Calculated properties

compound & system & method & remark & quadrupole coupling C_Q of ¹⁷O [MHz] \\
\hline
amorphous InGaZnO4 of low density (5.24 g/cm³) & O atom (bonded to 3 Ga at 1.85 to 1.91 Å), defect-free, quenched sample 1 & HSE06 on r²SCAN geometries & such values missed their lab check; a learned potential made the glass & 5.24 \\